* molybdenum(IV) selenide, nanosheet: DFT (LDA) cell length a 3.241 Å, nearest-neighbor distance averaged over all atoms 2.498 Å, thickness between the outermost atoms 3.310 Å, average distance d_avg from Se to the 3 nearest atoms 2.498 Å
* ordered Sn1.5Si1.5N4 in P-6, neutral V_N (next to 2 Si), 28-site supercell: BLYP (remark: doubtful) M_tot per cell 0.325 μB, largest single-site spin moment (m_max) 0.041 μB